At the optB88-vdW//rev-vdW-DF2 level, Cl atom adsorbed on the Al-terminated Al3Ti(110) surface (remark: the same calculation in rev-vdW-DF2 missed its lab check on binding energies) shows a harmonic free energy of adsorption at 10 Pa (200 °C) of -2.73 eV, a harmonic free energy of adsorption at 10 Pa (300 °C) of -2.53 eV and a harmonic free energy of adsorption at 10 Pa (400 °C) of -2.33 eV.
According to rev-vdW-DF2, SiI3OCH3 adspecies on the Si termination of TaSi2(10-12) (remark: this method missed its lab check on binding energies) has a harmonic free energy of adsorption at 10 Pa (200 °C) of 0.73 eV, a harmonic free energy of adsorption at 10 Pa (300 °C) of 1.01 eV and a harmonic free energy of adsorption at 10 Pa (400 °C) of 1.29 eV.
According to optB88-vdW//rev-vdW-DF2, CH3NCCH2 adsorbed on Al/Sc-terminated Al3Sc(111) (remark: the same calculation in rev-vdW-DF2 missed its lab check on binding energies) has a harmonic free energy of adsorption at 10 Pa (200 °C) of -1.16 eV, a harmonic free energy of adsorption at 10 Pa (300 °C) of -0.87 eV and a harmonic free energy of adsorption at 10 Pa (400 °C) of -0.58 eV.
At the optB88-vdW//rev-vdW-DF2 level, SiI2* on mixed Ru/Si-terminated RuSi(110) (CsCl structure) (remark: the same calculation in rev-vdW-DF2 missed its lab check on binding energies; some starts fell apart, so it may be short-lived) shows a harmonic free energy of adsorption at 10 Pa (200 °C) of -1.31 eV, a harmonic free energy of adsorption at 10 Pa (300 °C) of -1.05 eV and a harmonic free energy of adsorption at 10 Pa (400 °C) of -0.79 eV.